{"compound": "Ca₂MgZnN₂I₂", "space_group": "Cmm2", "method": "PBEsol", "electron band mass [m_e]": 0.29}
{"compound": "ordered WSe₁.₇₅Te₀.₂₅", "space_group": "Cm", "system": "-0.8% uniaxial strain parallel to [010]", "method": "PBE+D3(BJ)", "remark": "doubtful", "electron band mass [m_e]": 0.44}